{"compound": "hydroxylated monoclinic HfO2(-111) surface (2.3 terminal OH/nm², 2.3 bridging OH/nm²)", "system": "surface O atom (bonded to 2 Hf, and to Hf of the adsorbate; 0.7 Å below the adsorbate-free surface's top heavy atom) beside the adsorbed product of the step O-H* + O-Hf(NEt2)3* → (O)2Hf(NEt2)2* + HNEt2 (earlier: Hf(NEt2)4 binds at O-H and loses NEt2 as HNEt2), coverage 0.76 per nm²", "method": "r2SCAN+rVV10", "remark": "the product may have lower forms", "shortest O–Hf bond length [Å]": 2.02, "length of the longest oxygen–hafnium bond [Å]": 2.15, "r(O_surf–Hf_ads) [Å]": 2.06}